MgAuCu₂ [P4/mmm, no. 123], neutral Nᵢ defect, 32 atoms per supercell; DFT-LDA; density of states within about 0.4 eV of the Fermi level: 0.307 states/eV per atom